CsLiTeBr4Cl2 (C2) | G0W0+BSE | binding energy of the lowest direct exciton 1.284 eV | energy of the lowest bright exciton 3.655 eV | refractive index at 589 nm with excitons 1.993
AlPtZr (#194) | r²SCAN+SOC | volume 17.2 Å³/atom
Hg₃BeS₄ (#121), (001) in-plane biaxial strain of -0.5% | DFT-r2SCAN | volume 22.3 Å³/atom
NiLaSiN (#129) | rSCAN | density of states within about 0.2 eV of the Fermi level 0.458 states/eV per atom
Ga₅PAsSb₃ (#160), (10-10) in-plane biaxial strain of +1.6% | DFT-HSE06 | volume 26.6 Å³/atom
Ba2ZnWO6 (Fm-3m) | DFT-PBEsol | electron effective mass 1.44 m_e
MoMgSrCaO₆ (#216) | DFT-HSE06 | volume 12.0 Å³/atom
Rb3LaI6 (C2/m) | optB88-vdW | formation energy -1.90 eV/atom
InAl4P2As3 (R3m) | PET-OMat-S (machine-learned potential) (remark: without LO-TO splitting) | highest zone-center phonon 429 cm-1
Fe3Si (Fm-3m), -2.4% uniaxial strain along [001] | PET-OMat-S (machine-learned potential) | lowest optical phonon at the zone centre (negative if imaginary) 250.9 cm⁻¹
SbSO (#139) | mBEEF | volume 17.5 Å³/atom
scheelite-type lanthanum arsenate | MACE-MPA-0+D3(BJ) (machine-learned potential) | formation energy -2.62 eV/atom [measured: LaAsO4 (P21/c): formation enthalpy -1556.9 kJ/mol (298 K)]